Computed values

Compound; Space group; Theory; Remark; Mixing energy relative to CaLu₂O₄ and CaY₂O₄ in the Cmcm structure [meV per atom]
LuY₃Ca₂O₈; Cm; HSE06 hybrid DFT; doubtful: it includes the strain energy of another functional's geometry; 0.576